Calculated properties

- fourfold-coordinated vacancy next to Zr and Mg in polar HfO2 at Δμ(O) = −2 eV: VASP (PBEsol, Makov-Payne) trap depth of the first electron 1.20 eV, relaxation energy for the first trapped electron 1.06 eV, effective correlation energy U 0.369 eV